Computed values

strontium calcium platinum silicide Sr2CaPt7Si2 in R-3m, no. 166 by DFT-r2SCAN => heat of formation -1.00 eV atom⁻¹
ordered In0.5Al0.5S in C2/m, no. 12 by r2SCAN+rVV10 => heat of formation -0.95 eV atom⁻¹
CsCl-type CoSi in Pm-3m, no. 221 by DFT-r2SCAN => heat of formation -0.33 eV atom⁻¹; vs measured: CoSi (P213): formation enthalpy = -100 kJ/mol (298 K)
CsP2AtO8 in C2/m by DFT-r2SCAN => heat of formation -1.81 eV atom⁻¹
Eu2PtN2 in I4/mmm by DFT-r2SCAN => heat of formation -1.08 eV atom⁻¹
cesium thallium chloride Cs11Tl6Cl29 in C2/m, no. 12 by r2SCAN+rVV10 => heat of formation -1.71 eV atom⁻¹
strontium zinc chloride SrZn2Cl6 in C2/c, no. 15 by r2SCAN+rVV10 => heat of formation -1.88 eV atom⁻¹
hollandite-type RbCr4O8 by r2SCAN+U => heat of formation -2.18 eV atom⁻¹